First-principles data

Compound, Symmetry, System, Functional, Remark, Result
unpassivated silicon (100) in the p(2×2) tilted-dimer structure, -, "surface Si atom (bonded to 3 Si, and to O of the adsorbate; 0.4 Å below the adsorbate-free surface's top heavy atom) beside reacted W(CO)6 (split into C5O5W (on Si) and CO (on Si)), adsorbed at an areal density of 0.85/nm²", PBEsol ΔSCF on r²SCAN+rVV10 geometries, "its lab check passed, but had no case like this; other products may be lower", "core-level Si 2p3/2 binding energy (from the vacuum level of the adsorbate-free surface, calibrated to one measured line) 105.23 eV; core-level Si 2p3/2 binding-energy shift (relative to the substrate's own line) 0.89 eV"
non-crystalline HfF₄, -, "reaction Hf(acac)2* + F* + Sn(acac)2(g) → Hf(acac)3* + SnF(acac)(g) at a top Hf atom (originally bonded to 6 F), lateral cell area of 1.39 nm²", rev-vdW-DF2//r²SCAN+rVV10, not checked against measurements; a state may be metastable; crowded by its periodic images; includes a rearrangement of the surface; one site of one small amorphous model, reaction energy of the ligand's uptake 0.27 eV
single Mo atom on free-standing graphene with a three-atom vacancy, -, "adatom binding site, substrate supercell of 69 atoms", r²SCAN+rVV10, -, work function (on the atom's side) 4.79 eV
gaseous SiH2(OEt)⁺, -, "singlet, cation of: ethoxodihydridosilicon", ωB97X-D3(BJ), -, Hirshfeld charge on the Si atom 0.82 e; Hirshfeld charge on each lone H on the central Si 0.02 e; Hirshfeld charge on the ethoxo ligand 0.14 e
single Cs atom on free-standing ML 1H-MoS₂ with one empty S column, -, -, RPBE on r²SCAN+rVV10 geometries, not checked against measurements; assumes that the spin changes freely, barrier to pass through the sheet from where it lands 9.40 eV
the gas-phase dissociation WO2Br⁺ → WO2⁺ + Br, -, -, ωB97M-V//ωB97X-D3(BJ), not checked against measurements, dissociation energy at 0 K 3.50 eV
one Hf atom on a suspended graphene membrane with two adjacent carbon atoms missing, -, -, RPBE on r²SCAN+rVV10 geometries, the same calculation in r2SCAN+rVV10 missed its lab check, "binding energy (at its deepest site, against the free atom, positive if bound) 6.93 eV; energy relative to the free atom (at the transition state for passing through) -4.96 eV; energy relative to an adatom on the pristine sheet (at its deepest site) -6.05 eV; energy relative to an adatom on the pristine sheet (at the transition state for passing through) -4.07 eV"
RuAl, Pm-3m, "Sn migration by the vacancy mechanism, on Al's site, paired with a vacancy of Al, rich limits set by the pure elements or spontaneous vacancies, ignoring other compounds", DFT (r2SCAN), this method missed its lab check; a structure wasn't relaxed in its final electronic state; the vacancy wasn't relaxed in its final electronic state; diffusion in real samples may be far faster, activation energy of diffusion with equilibrium vacancies (Ru-rich) 5.57 eV; activation energy of diffusion with equilibrium vacancies (Al-rich) 6.99 eV